| Compound | Symmetry | Method | Result |
|---|---|---|---|
| Pd3CuZn4 | P4/mmm | r2SCAN meta-GGA | minimum Cu–Zn interatomic distance 2.53 Å; minimum Pd–Zn interatomic distance 2.62 Å |
| AgHoSe2 | #109 | r2SCAN meta-GGA | minimum Ho–Se interatomic distance 2.82 Å; minimum Ag–Se interatomic distance 2.83 Å |